Computed values

* wurtzite-type GaN(0001) capacitor with Nb-terminated NbN(111) electrodes at zero bias, 8 cation planes thick, rock-salt NbN strained to fit the film, single domain, at the interface that the polarization points toward: r2SCAN+rVV10 (remark: not checked against measurements; an interface reacted; the film reconstructed here) number of contacts per unit area between film N and electrode Nb atoms 34.2 per nm², minimum distance between N in the film and Nb in the electrode 2.14 Å, mean separation of film N and electrode Nb atoms in contact across the interface 2.15 Å